Compound, Space group, Functional, Electron occupation of the 3p subshell per silicon atom, Normalized first moment of the occupied Si 3p projected density of states about EF [eV]
cubic La3Mn4Si4, "I-43m, no. 217", DFT-r2SCAN, 3.2, -2.51